According to PBE, the (100) surface plane of orthorhombic HfZrO$_4$ (space group Pmmn, orthorhombic) (3.6 Å film) (remark: doubtful: it includes the strain energy of another functional's geometry) has a surface energy of 0.9 J/m2.
At the PBEsol level, the (11$\bar{2}$0) surface plane of trigonal YAlN$_2$ (space group P3m1, trigonal) (5.2 Å film) shows a surface energy of 1.1 J/m2.
At the MACE-MPA-0 (machine-learned potential) level, the (110) surface of Mo (space group Im-3m) (11.1 Å film) shows a surface energy of 2.8 J/m2. As measured, Mo (Im-3m) has a mean surface energy of 1.96 J/m² (at melting point).
According to LDA, the (100) surface plane of rutile-type ZrO$_2$ (9.7 Å film) (remark: doubtful: it includes the strain energy of another functional's geometry) has a surface energy of 1.4 J/m2. In the lab, ZrO2 (monoclinic, P21/c) shows a mean surface energy of 1.9 J/m² (surface enthalpy, derived from experimental data).
At the PBE level, the (100) surface of KNiFeAs2 (space group I-4m2) (3.8 Å film) (remark: doubtful) shows a surface energy of 0.9 J/m2.
According to WC, the (010) surface plane of diaspore (HAlO$_2$) (4.3 Å film) (remark: doubtful: it includes the strain energy of another functional's geometry) has a surface energy of 2.2 J/m2. When HAlO2 (boehmite, Cmcm) is measured, the mean surface energy is 0.5 J/m².
At the PET-MAD-S 1.6 (machine-learned potential) level, the (110) surface plane of cubic TaC (6.3 Å film) shows a surface energy of 3.6 J/m2. When TaC (phase not stated) is measured, the mean surface energy is 1.29 J/m² (1373 K).
At the PET-OMAD-S (machine-learned potential) level, the (010) surface of β-TaNO (space group P21/c) (5.1 Å film) shows a surface energy of 3.1 J/m2.
At the vdW-DF-cx level, the (100) surface of TiNiSi2 (space group Pmn21) (3.8 Å film) (remark: doubtful: it includes the strain energy of another functional's geometry) shows a surface energy of 1.9 J/m2.
According to PBE, the (001) surface plane of α-WSi$_2$ (15.6 Å film) (remark: doubtful: it includes the strain energy of another functional's geometry) has a surface energy of 2.5 J/m2.
At the PET-OMat-S (machine-learned potential) level, the (11$\bar{2}$0) surface plane of rhombohedral AgCrSeTe (space group R3m, rhombohedral) (3.8 Å film) shows a surface energy of 0.3 J/m2.
According to PET-OMat-S (machine-learned potential), the (110) surface plane of tetragonal CoAu (space group P4/mmm, tetragonal) (3.9 Å film) has a surface energy of 1.2 J/m2.
According to r²SCAN, the (11$\bar{2}$0) surface plane of trigonal HgZnSeTe (space group P3m1, trigonal) (6.5 Å film) has a surface energy of 0.2 J/m2.
According to PBE, the (110) surface plane of cubic MnZn (space group Pm$\bar{3}$m, cubic) (8.3 Å film) (remark: doubtful: it includes the strain energy of another functional's geometry) has a surface energy of 1.5 J/m2.
According to PBE, the (11$\bar{2}$0) surface plane of trigonal ZnCd$_2$Se$_2$Te (space group P3m1, trigonal) (4.4 Å film) has a surface energy of 0.2 J/m2.
According to PBE, the (11-20) surface of CuPt-ordered GaAlAs2 (space group R3m) (4.0 Å film) (remark: doubtful: it includes the strain energy of another functional's geometry) has a surface energy of 0.5 J/m2.
According to vdW-DF, the (110) surface plane of tetragonal ZrTiN$_2$ (space group P4/mmm, tetragonal) (6.6 Å film) (remark: doubtful: it includes the strain energy of another functional's geometry) has a surface energy of 1.2 J/m2.
At the PBE level, the (11$\bar{2}$0) surface plane of rhombohedral InGaNAs (space group R3m, rhombohedral) (7.4 Å film) (remark: doubtful: the cell's symmetry or starting geometry may have kept it from a lower structure) shows a surface energy of -0.1 J/m2.
According to PBE+D3(BJ), the (110) surface plane of zinc blende CdS (space group F$\bar{4}$3m, cubic) (10.5 Å film) (remark: doubtful: it includes the strain energy of another functional's geometry) has a surface energy of 0.5 J/m2.
According to PBEsol, the (100) surface plane of orthorhombic Pt$_2$GeSi (space group Pmn2$_1$, orthorhombic) (3.6 Å film) has a surface energy of 1.1 J/m2.
According to PBEsol, the (001) surface plane of delta-HfN (4.5 Å film) has a surface energy of 1.8 J/m2.
According to LDA, the (11$\bar{2}$0) surface plane of TlInS$_2$-III (space group P6$_3$/mmc, hexagonal) (7.7 Å film) (remark: doubtful: it includes the strain energy of another functional's geometry) has a surface energy of 0.5 J/m2.
At the PET-OMat-S (machine-learned potential) level, the (10-10) surface of NiAs-type SnCu (space group P63/mmc) (7.3 Å film) shows a surface energy of 0.7 J/m2.
According to PBE+D3, the (11$\bar{2}$0) surface plane of trigonal TlAlPAs (space group P3m1, trigonal) (4.1 Å film) (remark: doubtful: it includes the strain energy of another functional's geometry) has a surface energy of 0.5 J/m2.
At the PET-OMat-S (machine-learned potential) level, the (11-20) surface of InGaAs2 (space group P3m1) (6.2 Å film) shows a surface energy of 0.4 J/m2.
According to PBE, the (0001) surface plane of beta-Si$_3$N$_4$ (4.4 Å film) has a surface energy of 2.8 J/m2. When Si3N4 (phase not stated) is measured, the mean surface energy is 1.8 J/m² (powder, clean, not oxidised).
According to PET-OMAD-S (machine-learned potential), the (100) surface of TaWO4 (space group Cmmm) (10.5 Å film) has a surface energy of 1.5 J/m2.
According to PBE, the (110) surface plane of tetragonal AgGaS$_2$ (4.1 Å film) has a surface energy of 0.3 J/m2.
At the PET-OMAD-S (machine-learned potential) level, the (110) surface of alpha-CsCl (space group Pm-3m) (8.4 Å film) shows a surface energy of 0.2 J/m2.
At the PBEsol level, the CsI2In(10-10) surface (space group P-3m1) (t_film = 17.9 Å) (remark: doubtful: it includes the strain energy of another functional's geometry) shows a surface energy of 0.1 J/m2.
According to MACE-MPA-0+D3(BJ) (machine-learned potential), the (0001) surface plane of alpha-quartz SiO$_2$ (5.5 Å film) has a surface energy of 2.4 J/m2. Measurements on SiO2 (quartz, P3121) find a mean surface energy of 0.78 J/m² (powder).
At the EAM (force field) level, the (010) surface plane of orthorhombic WMo$_2$ (space group Fmmm, orthorhombic) (6.7 Å film) shows a surface energy of 2.3 J/m2.